First-principles data

Task: estimate the DFT-r2SCAN result for BBa3I3N2 in No. 25.
Answer: V/N 41.0 Å3/atom

Task: estimate the DFT-r2SCAN result for AcIS in No. 129.
Answer: me* 0.45 m0

Task: estimate the DFT-r2SCAN result for Ca4LaN3 in No. 166.
Answer: formation energy from the elements -1.04 eV per atom

Q: What does r²SCAN, at 300 K with vibrations give for La2Rh3Si5 in No. 72?
A: The vibrationally corrected r²SCAN volume at 300 K is 17.67 Å3/atom.

Q: What does r²SCAN+rVV10 give for BaMo3Se3 in No. 176?
A: The majority-minus-minority spin polarisation of the current is 0.0 %, the square root of the Fermi-surface average of v_F² is 3.94 10⁵ m/s, the smallest principal value of the plasma frequency tensor is 0.72 eV, the resistivity scaling figure of merit ρ0 × λ is 36.7 10⁻¹⁶ Ω m², the resistivity–mean free path product along the most favorable axis is 14.6 10⁻¹⁶ Ω m² and the ρ0λ along the worst transport axis is 150.2 10⁻¹⁶ Ω m².

Q: What does DFT-r2SCAN give for IrLu2SiTe in No. 194?
A: The V/N is 22.8 Å3/atom.

Task: estimate the r²SCAN+D4 result for LaAsTe in Pnma.
Answer: crystal density 6.62 g cm⁻³ and energy relative to competing phases -52 meV/atom

Q: What does DFT-r2SCAN give for HgO4PZn in No. 2?
A: The V/N is 16.2 Å3/atom.

Q: What does DFT-r2SCAN give for LiHf2Re in Fm-3m?
A: The crystal density is 13.06 g cm⁻³, the energy relative to competing phases is 10 meV/atom and the DOS(EF) is 0.71 per eV per atom.

Q: What does r²SCAN+rVV10 give for BrISr in No. 57?
A: The lowest optical phonon frequency at Γ is 11 1/cm, the frequency of the highest optical mode at the Γ point (LO–TO splitting included) is 180 1/cm and the mean infrared-active phonon frequency is 12 1/cm.

Q: What does DFT-PBEsol give for MoSb2Zr3 in No. 115?
A: The formation energy from the elements is -0.57 eV per atom.

Q: What does DFT-r2SCAN give for MnO4Sb2 in No. 135 (remark: or more)?
A: The effective hole mass mh* along the direction of largest mass is 50 m0.

Q: What does DFT-HSE06 give for perovskite LaO3Tm (remark: 4f levels left out)?
A: The theoretical smallest direct gap is 6.45 eV.

Q: What does DFT-r2SCAN give for Ca7SCl12 in R-3?
A: The net magnetization is 0.00 Bohr magnetons per atom.

As measured, MgTi2O5 (Cmcm) has a density of 3.66 g/cm³ (theoretical full density).
Q: What does DFT-r2SCAN give for karrooite (MgTi2O5) in Cmcm?
A: The crystal density is 3.66 g cm⁻³, the energy relative to competing phases is -2 meV/atom and the atomisation energy per atom is 6.44 eV per atom.

Task: estimate the r²SCAN+rVV10 result for ZnAl2SiSe2 in I-4m2.
Answer: crystal density 3.67 g cm⁻³ and atomisation energy per atom 3.73 eV per atom